DFT results

| Compound | Symmetry | System | Functional | Remark | Result |
|---|---|---|---|---|---|
| silylation channel of the gas-phase MoOCl$_3$ + SiH$_4$ reaction leading to MoO(SiH$_3$)Cl$_2$ + HCl | - | - | ωB97M-V//ωB97X-D3(BJ) | - | Eckart tunneling coefficient of the highest-lying transition state at 100 °C 1.3; Eckart tunneling coefficient of the highest-lying transition state at 200 °C 1.2; Eckart tunneling coefficient of the highest-lying transition state at 300 °C 1.1; Eckart tunneling coefficient of the highest-lying transition state at 400 °C 1.1 |
| SiH$_4$/Ru(0001) with 1.9 acac nm⁻² preadsorbed | - | 1.59 nm² cell, acac: acetylacetonate | rev-vdW-DF2 | this method missed its lab check on clean surfaces; an adsorbed state may be short-lived; it may split as it lands | adsorption energy E$_{ads}$ (negative = bound) -0.80 eV |
| Pt$_3$I$_8$ | P4$_1$2$_1$2 | - | r2SCAN+rVV10//rev-vdW-DF2 | not checked against measurements | formation energy from the elements (from solid Pt and I₂ gas) -0.5 eV/atom |
| a-InGaZnO$_4$ cooled at a rate of 3 × 10¹² K/s | - | O atom (neighbours Ga at 1.82 Å (which has 4 O), Ga at 1.89 Å (4 O), In at 2.24 Å (6 O); 1.53 Å from the defect) at an O vacancy (charge +2; the missing O was bonded to 2 Ga and 1 Zn; nearest metals Ga at 1.9 Å, Ga at 2.0 Å, Zn at 2.7 Å, Zn at 2.8 Å and Zn at 3.2 Å), broadening of 1 eV, energy axis shifted so the ZnO peak matches experiment | r2SCAN with a full core hole | such values missed their lab check; a learned potential made the glass | photon energy at which the O K-edge absorption cross section first reaches 0.25 Mb 532.38 eV; center of gravity of the O K-edge absorption from 528 to 548 eV 538.60 eV; O K-edge XANES peak energy (peak 1 of 2) 534.2 eV; energy of the 2nd of 2 peaks in the O K-edge XANES 538.9 eV |
| ZnO:Al (P6₃mc) with [Al] = 5.9×10²⁰ cm⁻³ (1.39% of Zn sites) | - | periodic charge-neutral doping, pristine r2SCAN lattice constants, SOC not included | r²SCAN | not checked against measurements | E$_F$ − E$_C$ 0.864 eV |
| gas-phase dissociative ionization e⁻ + As(OEt)2 → As(OEt) + OEt⁺ (rearranged) + 2 e⁻ | - | - | r2SCAN-D4//ωB97X-D3(BJ) | not checked against measurements | thermochemical threshold at 0 K 9.28 eV |
| beta-Si3N4 | P63/m | interstitial Si, charge -3, spin 1/2, about C3h symmetry, nucleus: N with 3 Si at 1.70 to 1.81 Å, 3.01 Å from the atom with the most spin, mean of 6 alike | DD-PBE0 on HSE06 geometries | - | ¹⁴N isotropic hyperfine coupling constant 4.08 MHz; b(¹⁴N) in A∥ = a + 2b 1.61 MHz; ¹⁴N nuclear quadrupole coupling constant -2.40 MHz; net spin within the atom's Voronoi cell 0.034 electrons |
| free-standing ZrO$_2$ slab (parent phase: antipolar orthorhombic Pbca, orientation: (211), cation layers: 5) | - | indexing cell 10.1 × 5.3 × 5.1 Å, biaxial strain: +3%, adsorbates: none | r2SCAN+rVV10 | not checked against measurements | effective coordination number (ECoN) of cation layer 1, counted from the surface (average of the two surfaces) 5.2; effective coordination number (ECoN) of cation layer 2, counted from the surface (average of the two surfaces) 6.7; effective coordination number (ECoN) of cation layer 3, counted from the surface (average of the two surfaces) 6.8 |